At the r²SCAN level, an H atom (of a hydroxyl; nearest O at 0.983 and 1.78 Å; its O has Ga at 1.88 Å (which has 4 O), Zn at 2.27 Å (5 O)) at interstitial H (charge -1; as a hydroxyl; nearest metals Zn at 2.2 Å, Ga at 2.4 Å, Ga at 2.6 Å, In at 2.7 Å and Ga at 3.1 Å) in InGaZnO<sub>4</sub> with an amorphous structure (remark: such values missed their lab check, which had only other elements; a learned potential made the glass; the structure isn't a minimum in HSE06; metals trap two of the electrons, and in HSE06 such forms are almost never as stable as charge +1; includes a lasting rearrangement of the glass) shows a ²H quadrupolar coupling constant (C_Q) of 0.239 MHz and a η (EFG) of 0.10.

At the transition-state theory on r2SCAN+rVV10 level, the reaction [C2H3O2]* + Ru(C6H6)(chd) → [C2H3O2]Ru(C6H6)* + chd (Ru(C6H6)(chd) = (benzene)(1,3-cyclohexadiene)ruthenium) at a full inhibitor layer of acetic acid (bound by AcOH + NH2* → C2H3O2* + NH3; 4.3 per nm²) on amorphous Si<sub>3</sub>N<sub>4</sub> with 4.3 NH<sub>2</sub> and 4.3 NH per 100 Å² of surface (1.16 nm² slab cell, gas phase at 10 Pa) (remark: not checked against measurements; from a constrained structure, not a true saddle; its edge-sharing tetrahedra may be unusually reactive; one patch of a glass that a learned potential made; the slab has a lower form; the true top may be higher; with estimated vibrations) shows an Arrhenius activation energy of the reaction from the adsorbed state at 250 °C of 3.43 eV, a log10 of the pre-exponential factor for the reaction from the adsorbed state in s⁻¹ at 250 °C of 13.3, a log10 of the rate constant from the adsorbed state in s⁻¹ at 250 °C of -19.8 and a log10 of the reaction probability per surface collision at 250 °C of -31.0.

According to r2SCAN+rVV10, t-Hf<sub>0.5</sub>Zr<sub>0.5</sub>O<sub>2</sub> (space group P42/nmc) co-doped with 3.12% Ga and 3.12% Sc on cation sites plus 1.56% compensating V_O per O site (zero stress, one Hf<sub>15</sub>Zr<sub>15</sub>GaScO<sub>63</sub> special quasirandom structure (SQS)) has a volume per cation site of 33.19 Å^3.

At the rev-vdW-DF2 level, the clean GaAs(110) surface with an adsorbed Ni_3 cluster (energetically lowest form found, including reactive binding to the surface) (remark: the same calculation in r2SCAN+rVV10 missed its lab check; an atom lies within the surface; it reacts with the surface, and a lower structure may well be missing) shows an energy gain per atom on clustering of isolated adatoms (positive if clustering is favourable) of 0.31 eV and a formation energy per atom relative to the bulk metal of 0.66 eV.